With r2SCAN meta-GGA, we obtain for MgLa2HfO6 (space group R-3, no. 148) a volume of 13 A^3/atom. With HSE06 hybrid DFT, we obtain for RbPH (space group P1) a K0 of 11 GPa.